Computed values

formula, symmetry, case, theory, result
K₅CsCl₆, "C2/m, #12", "Te dopant on a Cl site (next to 6 K), doped with 16.7% tellurium", GGA-PBE, lattice constant a 16.12 Å; lattice constant b 4.383 Å; lattice constant c 13.39 Å; mean distance from the doped site to its 6 nearest neighbours 3.534 Å; change in volume per atom 5.481 %
GeSi2N4, P21/m, -, HSE06@PBE, calculated smallest direct gap 5.481 eV
HfTi3N4, Pmmm, "neutral N vacancy (site 2 of 3), 32-atom cell", GGA-PBEsol, mean outward shift of the defect site's first shell of neighbours 0.064 Å; largest shift of a host atom 0.083 Å
ZnHgMgS₃, "P3m1, #156", -, GGA-PBEsol, lattice constant a 3.971 Å; lattice constant c 9.828 Å; density 4.782 g/cm³; mean distance to the nearest neighbour 2.403 Å; shortest distance between two atoms 2.320 Å